First-principles data

According to PET-OMat-S (machine-learned potential), Co replacing Cu in L10 AuCu (1 of 16 replaced) has a substitution energy of 0.91 eV.
At the HSE06 level, a neutral O interstitial in PdTe2O5 in C2/c (32-atom cell) shows a theoretical widest gap near the Fermi level of 1.598 eV and a theoretical gap between filled and empty levels of 1.598 eV.